With optB88-vdW, we obtain for monoclinic ZnPbSn<sub>2</sub>S<sub>2</sub>Se<sub>2</sub> (P2/m, monoclinic) a formation energy of -0.50 eV per atom.